Computed values

PF3 adsorbed on Ni-terminated δ-Ni2Si(100) (axes b < a < c) precovered with 8.6 SiCl per nm², 1.05 nm² cell by optB88-vdW//rev-vdW-DF2 (remark: the same calculation in rev-vdW-DF2 missed its lab check on clean surfaces; the layer rearranges into a lower form than its reference; it binds differently on the clean surface) -> change in adsorption energy from the clean surface (positive if weaker) 1.39 eV
CH3OH adsorbed on Ir(111) precovered with hexafluoroacetylacetonate at 1.9 per nm², 1.61 nm² cell, hfac: hexafluoroacetylacetonate by RPBE//rev-vdW-DF2 (remark: the same calculation in rev-vdW-DF2 missed its lab check on clean surfaces; the clean surface's cell may differ in width) -> change in adsorption energy from the clean surface (positive if weaker) 0.31 eV